{"formula": "bare Cu(111)", "case": "etch step Cl2(g) → 2 Cl (each on 3 Cu) (Cl2 breaking its Cl-Cl bond), 0.88 nm² cell", "xc": "RPBE//r²SCAN+rVV10", "remark": "not checked against measurements", "ΔE_rxn (separated reactants → product) [eV]": -2.94}
{"formula": "Zn/O co-substituted B1-GaN (Zn on 2.08% of cation sites, O on 2.08% of anion sites)", "case": "zero stress, one Ga47ZnN47O special quasirandom structure (SQS)", "xc": "HSE06 on r²SCAN+rVV10 geometries", "remark": "not checked against measurements", "valence band top measured from that of the wurtzite phase, using anion alignment [eV]": 0.13, "conduction band minimum relative to that of the wurtzite phase, anion-aligned [eV]": -1.05}
{"formula": "clean monoclinic ZrO2(-111) surface", "case": "recoil ejection of O from the surface, T = 0 K, cell area A = 1.33 nm², E_recoil = 10.53 eV, outward and ⊥ surface, O bound to 3 substrate Zr atoms, height −0.45 Å relative to the topmost atom, single trajectory", "xc": "r²SCAN molecular dynamics", "upward displacement of the O atom at 56.19 fs [Å]": 3.53, "upward displacement of the O atom at 70.68 fs [Å]": 4.04}
{"formula": "alpha-quartz SiO2", "sg": "P3221", "case": "C on O's site next to interstitial K, charge -1, C1 symmetry", "xc": "RPBE at r²SCAN's lattice", "interatomic distance d_C–Si from the defect C, averaged over 3 adjacent Si atoms [Å]": 1.761}
{"formula": "outward hopping of B atoms at the NiAl(110) surface with Al/Ni termination", "case": "1.4 × 10¹⁴ B atoms/cm², migration from the most favorable site 2.15–4.3 Å deep to the most favorable one no deeper than 2.15 Å", "xc": "rev-vdW-DF2", "remark": "not checked against measurements; a whole plane shifted sideways, so it may depend on the slab's size", "overall energy barrier without zero-point correction [eV]": 0.08, "zero-point energy correction to the barrier [eV]": -0.02, "rate prefactor ν at 300 °C [s⁻¹]": 7.2e+12}
{"formula": "gas-phase reaction CuCl(PH3) → CuCl + PH3", "xc": "ωB97M-V//PBE0-D3(BJ)", "remark": "this method missed its lab check", "enthalpy of bond dissociation at 298 K [kJ/mol]": 159.0, "ΔrG (298 K, 1 bar) [kJ/mol]": 117, "ΔrG (500 K, 1 bar) [kJ/mol]": 88, "ΔrG (700 K, 1 bar) [kJ/mol]": 60}
{"formula": "a-InZnO (In:Zn = 1:3)", "case": "O atom (of those within 4 Å) whose 1s level changes most at an O vacancy (charge +2)", "xc": "LAK on r²SCAN geometries", "remark": "such values missed their lab check; a learned potential made the glass; some sites include a lasting rearrangement of the glass", "mean magnitude of the ¹⁷O quadrupolar coupling constant C_Q over 16 sites [MHz]": 2.78, "smallest magnitude of C_Q = e²qQ/h for ¹⁷O among 16 sites [MHz]": 2.01, "upper end of the range of ¹⁷O C_Q magnitudes across 16 sites [MHz]": 4.58, "¹⁷O C_Q magnitude std. dev. (1σ, 16 sites) [MHz]": 0.75, "4-site mean of the magnitude of C_Q = eQV_zz/h for O-17 bound to 2 In and 2 Zn [MHz]": 2.43, "6-site mean of the magnitude of C_Q = eQV_zz/h for O-17 bound to 1 In and 3 Zn [MHz]": 2.47}
{"formula": "polar orthorhombic (Pca21) ZrO2 with Gd on 6.25% of the cation sites, Ce on 3.12% of the cation sites and compensating vacancies on 1.56% of the O sites", "case": "stress-free, one quasi-random Zr29Gd2CeO63 cell, uniform polarization reversal through the tetragonal structure", "xc": "PBEsol", "remark": "not checked against measurements", "polarization switching barrier [meV per formula unit]": 30.2, "relative energy of the reversed state (initial state = 0, dopants not redistributed) [meV per formula unit]": 24.1, "Ps along c (ΔP/2) [μC/cm2]": 45.0}
{"formula": "single Cu adatom on Ta(110) with In in a quarter of its top layer", "xc": "transition-state theory on r²SCAN+rVV10", "remark": "not checked against measurements; the added element's arrangement is assumed", "hopping rate per path in the easiest direction at 25 °C [s⁻¹]": 0.25, "hopping rate per path in the easiest direction at 100 °C [s⁻¹]": 99, "hopping rate per path in the easiest direction at 250 °C [s⁻¹]": 93000, "hopping rate per path in the easiest direction at 400 °C [s⁻¹]": 4.1e+06}
{"formula": "La_Zr–V_O pair at the 180° domain wall lying in the (010) plane of the polar o-phase (Pca2₁) of ZrO2", "case": "with tetragonal displacements inverted across the wall and no slip of the polar layers, giving local Pbca order, defect associate of charge +1 occupying (0, 0, 0) and (-0.25, -0.25, 0.25) in reduced coordinates of the nonpolar parent, 3-fold coordinated oxygen site, 54 Å² of wall per associate", "xc": "r²SCAN+rVV10", "remark": "not checked against measurements; uncorrected for its images' field, which can attract the wall; the defect changes its form as the wall passes", "abs(ΔE) between the two domains [eV]": 0.001}
{"formula": "reaction AlH2(acac)* → AlH(acac)* + H* on Al/Co-terminated CoAl(110)", "case": "acac: acetylacetonate", "xc": "rev-vdW-DF2", "remark": "this method missed its lab check", "activation barrier relative to the adsorbed reactant [eV]": 0.02, "transition-state level on the energy profile, with the gas-phase reactant as zero [eV]": -3.47}
{"formula": "gaseous IrOCl4", "case": "name: tetrachlorooxoiridium", "xc": "binary-encounter-Bethe (BEB) theory on Hartree-Fock orbitals with an ωB97M-V threshold", "remark": "not checked against measurements; its ionization threshold is unsure; Hartree-Fock's electronic state may differ from DFT's", "maximum of the total ionization cross section σ_ion(E) for electron collisions [Å²]": 17.2, "incident electron energy at maximum ionization cross section [eV]": 77}
{"formula": "a 2-atom Re cluster on bare α-Al2O3(0001)", "case": "lowest form found, unreacted with the surface", "xc": "HSE06+D3(BJ)//r²SCAN+rVV10", "remark": "the same calculation in r2SCAN+rVV10 missed its lab check; the program warned about an electronic state; the flat form isn't level", "average adatom–adatom binding energy per atom of the cluster, isolated-adatom reference (positive = attractive) [eV]": 1.65, "detachment energy of one atom to an isolated adatom [eV]": 3.31, "cluster binding energy per atom with respect to atoms in vacuum (> 0 if bound) [eV]": 3.22}
{"formula": "the gas-phase dissociative ionization e⁻ + IrCp(NMe3) → IrCp + NMe3⁺ + 2 e⁻", "xc": "ωB97M-V//ωB97X-D3(BJ)", "remark": "not checked against measurements", "thermochemical reaction threshold ΔE(0 K) [eV]": 9.50}
{"formula": "the gas-phase reaction Si(NH2)(OMe)3 → Si(NH2)(OMe)2 + OMe", "xc": "a collision-limit estimate on ωB97M-V//PBE0-D3(BJ)", "remark": "not checked against measurements", "log10 of an upper bound on the high-pressure rate constant in s⁻¹ at 200 °C": -37.6, "log10 of an upper bound on the high-pressure rate constant in s⁻¹ at 300 °C": -27.7, "log10 of an upper bound on the high-pressure rate constant in s⁻¹ at 400 °C": -20.7}
{"formula": "silyl-transfer reaction MoF6 + Si2H6 → Mo(SiH3)F5 + SiH3F in the gas phase", "xc": "PBE0-D3(BJ)//ωB97X-D3(BJ)", "remark": "not checked against measurements", "H(products) − H(reactants) at 298 K [kJ/mol]": -33.1}
{"formula": "W-for-Ga substitution near the interface of a-SiO2 capping a-InGaZnO4 (model 2)", "case": "2.5 Å into the a-InGaZnO4 from interface 1", "xc": "r2SCAN", "remark": "one site in one model; shallow levels aren't counted; includes a wider rearrangement of the stack", "stable charge state q for any EF in the a-InGaZnO4 gap [e]": 3}
{"formula": "HfF4(100) with a single extra HfF4 formula unit", "case": "reaction Hf* + F* + Hhfac(g) → Hf(hfac)* + HF(g) at the added Hf atom (originally bonded to 6 F), surface area of 1.52 nm² per cell", "xc": "ωB97M-V//r²SCAN+rVV10", "remark": "not checked against measurements", "ligand uptake energy (negative = exothermic) [eV]": -0.72}
{"formula": "Ruddlesden-Popper Ba3Zr2O7", "case": "(001) film at -2% biaxial strain, space group Ccce", "xc": "r²SCAN+rVV10", "remark": "not checked against measurements", "ECN of Zr": 6, "maximum deviation of zirconium from its ideal crystallographic position [Å]": 0.03, "maximum deviation of oxygen from its ideal crystallographic position [Å]": 0.18}
{"formula": "c-indium oxide", "case": "N at the O position (N_O), q = +3, S = 1, approximate C1 symmetry", "xc": "DD-PBE0 on HSE06 geometries", "remark": "such values missed their lab check; not corrected for spin contamination", "spin-spin dipolar zero-field splitting parameter D [MHz]": 35102, "unsigned ZFS E value (electron spin dipolar term only) [MHz]": 281}
{"formula": "amorphous Ga2O3", "case": "O atom (bonded to 3 Ga; 3.72 Å from the defect) at an O vacancy (charge +2; the missing O was bonded to 3 Ga; nearest metals Ga at 2.4 Å, Ga at 2.4 Å, Ga at 3.0 Å, Ga at 3.2 Å and Ga at 3.5 Å)", "xc": "r2SCAN", "remark": "such values missed their lab check; a learned potential made the glass; includes a lasting rearrangement of the glass", "¹⁷O quadrupole coupling C_Q (eQV_zz/h) [MHz]": 5.34, "EFG asymmetry parameter η": 0.75}
{"formula": "IGZO", "sg": "P2/m", "case": "Co at the Ga position (Co_Ga), Ga and Zn ordered in rows, charge +1, spin 3/2, about Cs symmetry, nucleus: O with 1 Co at 1.84 Å and 3 In at 2.31 to 2.32 Å, 1.84 Å from the atom with the most spin", "xc": "PBEsol on HSE06 geometries", "remark": "the ground state is unsure", "¹⁷O Fermi contact term [MHz]": -3.43, "uniaxial hyperfine constant b of the oxygen-17 nucleus (A∥ = a + 2b) [MHz]": 3.85, "e²qQ/h for ¹⁷O [MHz]": -5.11, "∫(ρ↑ − ρ↓) dV over the atom's Voronoi cell [electrons]": 0.040}
{"formula": "vacancy-compensated Sc-doped Pca2₁ HfO2, Sc on 6.25% of cation sites and vacancies on 1.56% of O sites", "case": "(111) film, εxx = εyy = +2%, single SQS cell (Hf30Sc2O63)", "xc": "r²SCAN+rVV10", "remark": "not checked against measurements", "average low-frequency dielectric constant at constant strain": 23.5, "through-thickness static dielectric constant at fixed strain": 21.7, "direction-averaged optical permittivity": 4.68, "low-frequency dielectric constant along [100], the long axis, at constant strain": 19.9, "static relative permittivity εr along the b axis at constant strain": 24.9, "clamped static relative permittivity along the polar axis c": 25.8}
{"formula": "gas-phase reaction GaH3 + NH3 → GaH2(NH2) + H2", "xc": "transition-state theory on r²SCAN-D4//PBE0-D3(BJ)", "remark": "not checked against measurements; the barrier from the reactants' complex may be much higher", "log10 of the rate per molecule in s⁻¹ at a co-reactant partial pressure of 100 Pa and 200 °C": -1.8, "log10 of the rate per molecule in s⁻¹ at a co-reactant partial pressure of 100 Pa and 300 °C": -0.9, "log10 of the rate per molecule in s⁻¹ at a co-reactant partial pressure of 100 Pa and 400 °C": -0.2}